According to HSE06, TlTcBr6 (C2/m) has a computed minimum direct energy gap of 0.62 eV.